crystal & symmetry & method & remark & excess enthalpy over a mechanical mixture of Pbcm PbO and Pbcm BaO [meV atom⁻¹] \\
\hline
orthorhombic BaPbO$_{2}$ & Pmc2$_{1}$, no. 26 & HSE06+D3 & doubtful: the cell and its end members may not have kept one structure & -40.11 \\